With r2SCAN+rVV10 with HSE06 band edges, we obtain for Ni(001) on HfSiO4(100) (zircon structure) a φ$_{Bn}$ of 2.79 eV. With r2SCAN with hybrid band edges, we obtain for boron oxide deposited on germanium (remark: a learned potential made the glass; this method failed its lab check) a band offset CBM(insulator) − CBM(semiconductor) of 5.147 eV and a band offset VBM(semiconductor) − VBM(insulator) of 4.619 eV. Calculations on Hf$_{3}$Si$_{2}$ on top of gallium antimonide (110) with r2SCAN with HSE06 band edges (remark: this method failed a lab check: a barrier's change between two contacts on one III–V crystal; this method failed a lab check: a barrier's change between two nitrides or other such compounds on Si or Ge) yield a φ$_{Bn}$ of 0.36 eV and a φ$_{Bp}$ of 0.18 eV. Calculations on germanium(100) contacted by tetragonal molybdenum dioxide (100) with r2SCAN+rVV10 with HSE06 band edges (remark: this method failed a lab check: a barrier's change between two metals on one substrate) yield a φ$_{Bn}$ of 0.87 eV and a φ$_{Bp}$ of -0.20 eV. Calculations on vanadium(110) deposited on baddeleyite-structured zirconia($\bar{1}$11) with r2SCAN+rVV10 with HSE06 band edges yield a φ$_{Bn}$ of 1.31 eV. With r2SCAN with HSE06 band edges, we obtain for Nb2AlC on GaN(000-1) (remark: this method failed its lab check) a φ$_{Bn}$ of 1.00 eV and a φ$_{Bp}$ of 2.15 eV. Calculations on nitinol on top of Ga$_{2}$AsSb(001) with r2SCAN with HSE06 band edges (remark: this method failed its lab check) yield a φ$_{Bn}$ of 0.13 eV and a φ$_{Bp}$ of 0.28 eV. With r2SCAN with HSE06 band edges, we obtain for Cu$_{3}$Se$_{2}$ on top of 3C-SiC(001) (remark: this method failed its lab check) a φ$_{Bn}$ of -0.23 eV and a φ$_{Bp}$ of 2.46 eV. With r2SCAN+rVV10 with HSE06 band edges, we obtain for tungsten diselenide (0001) contacted by Ni$_{2}$In$_{3}$(0001) (remark: this method failed a lab check: a barrier's change between two metals on one substrate) a φ$_{Bn}$ of 0.47 eV and a φ$_{Bp}$ of 0.94 eV. Calculations on scandium monosilicide on top of O-terminated diamond(001) with r2SCAN with HSE06 band edges (remark: this method failed its lab check) yield a φ$_{Bn}$ of 3.24 eV and a φ$_{Bp}$ of 2.05 eV. Calculations on tantalum nitride on top of indium phosphide (001) with r2SCAN with HSE06 band edges (remark: this method failed a lab check: a barrier's change between two contacts on one III–V crystal; this method failed a lab check: a barrier's change between two nitrides or other such compounds on Si or Ge) yield a φ$_{Bn}$ of 0.30 eV and a φ$_{Bp}$ of 1.03 eV. With r2SCAN+rVV10 with HSE06 band edges, we obtain for Cu$_{2}$SiS$_{3}$(010) contacted by lead(110) (remark: this method failed a lab check: a barrier's change between two metals on one substrate) a φ$_{Bn}$ of 1.64 eV and a φ$_{Bp}$ of 0.87 eV. Calculations on Ni$_{3}$Sn$_{4}$ on top of InGaP$_{2}$(001) with r2SCAN with HSE06 band edges (remark: this method failed its lab check) yield a φ$_{Bn}$ of 0.95 eV and a φ$_{Bp}$ of 0.78 eV. Calculations on Ba$_{0.7}$Zr$_{0.3}$O$_{1.3}$ deposited on silicon with r2SCAN with hybrid band edges (remark: a learned potential made the glass; this method failed its lab check) yield a band offset CBM(insulator) − CBM(semiconductor) of 1.215 eV and a band offset VBM(semiconductor) − VBM(insulator) of 2.553 eV. Calculations on Pm-3m CoGa(110) on P63mc BeO(10-10) with r2SCAN+rVV10 with HSE06 band edges (remark: this method failed a lab check: a barrier's change between two metals on one substrate) yield a φ$_{Bn}$ of 5.14 eV and a φ$_{Bp}$ of 4.46 eV. With r2SCAN with HSE06 band edges, we obtain for vanadium nitride on top of boron arsenide (001) (remark: this method failed a lab check: a barrier's change between two contacts on one III–V crystal; this method failed a lab check: a barrier's change between two nitrides or other such compounds on Si or Ge) a φ$_{Bn}$ of 1.34 eV and a φ$_{Bp}$ of 0.42 eV. Calculations on Fm-3m Pt(111) on Cmcm BaZnOS(010) with r2SCAN+rVV10 with HSE06 band edges (remark: this method failed a lab check: a barrier's change between two metals on one substrate) yield a φ$_{Bn}$ of 1.49 eV and a φ$_{Bp}$ of 1.89 eV. With r2SCAN with hybrid band edges, we obtain for Sm$_{0.9}$Nb$_{0.1}$O$_{1.6}$ deposited on gallium nitride (remark: a learned potential made the glass; this method failed a lab check: barrier for electrons; 4f levels left out) a band offset CBM(insulator) − CBM(semiconductor) of 1.298 eV. With r2SCAN+rVV10 with HSE06 band edges, we obtain for BaAgP(10$\bar{1}$0) contacted by cubic tantalum nitride (100) (remark: this method failed a lab check: a barrier's change between two metals on one substrate) a φ$_{Bn}$ of 0.30 eV and a φ$_{Bp}$ of 0.43 eV. With r2SCAN with HSE06 band edges, we obtain for osmium diboride on top of aluminum arsenide (001) (remark: this method failed its lab check) a φ$_{Bn}$ of 0.69 eV and a φ$_{Bp}$ of 1.30 eV. With r2SCAN+rVV10 with HSE06 band edges, we obtain for gallium germanium telluride (0001) contacted by MnPd(110) (remark: this method failed a lab check: a barrier's change between two metals on one substrate) a φ$_{Bn}$ of 0.33 eV and a φ$_{Bp}$ of 0.47 eV. With HSE06, we obtain for substitutional Pt on the Ni site at the NiGe(010)/Ge(001) interface (1.55×10¹⁴ per cm²) (remark: an idealized interface; the same calculation in r2SCAN failed its lab check) an n-type Schottky barrier Φ$_{Bn}$ of 0.61 eV and a p-type Schottky barrier height of 0.14 eV. Calculations on a silver(100) contact to single-layer MoSSe (S side down) with r2SCAN+rVV10 with HSE06 band edges (remark: this method failed a lab check: a barrier's change between two contacts, against spectra) yield a φ$_{Bn}$ of 0.319 eV and a φ$_{Bp}$ of 1.628 eV. With r2SCAN with HSE06 band edges, we obtain for titanium nitride on top of aluminum phosphide (110) (remark: this method failed a lab check: a barrier's change between two contacts on one III–V crystal; this method failed a lab check: a barrier's change between two nitrides or other such compounds on Si or Ge) a φ$_{Bn}$ of 0.38 eV and a φ$_{Bp}$ of 1.88 eV.